With r²SCAN on HSE06 geometries, we obtain for a nearest-neighbor F$_{\mathrm{O}}$–Y$_{\mathrm{Al}}$ pair in α-aluminum oxide [R$\bar{3}$c] (charge 0, spin 1/2, about C1 symmetry, nucleus: Y with 6 O at 2.08 to 2.97 Å and 1 F at 2.12 Å, part of the defect and with the most spin) (remark: this charge is never the stable one) a spin-up minus spin-down electron count in the atom's Voronoi cell of 0.311 electrons.

Calculations on atomic C adsorbed on Mo(110) precovered with 8.9 Cl per nm² (1.12 nm² cell) with r²SCAN+rVV10//rev-vdW-DF2 (remark: the same calculation in rev-vdW-DF2 missed its lab check on clean surfaces; the surface itself rearranges; the layer rearranges into a higher form than its reference, and a lower one may exist) yield an energy of formation from CH$_4$(g) and H$_2$(g) of 1.30 eV and a ΔΔE_ads vs. clean surface (positive = weaker binding) of 0.36 eV.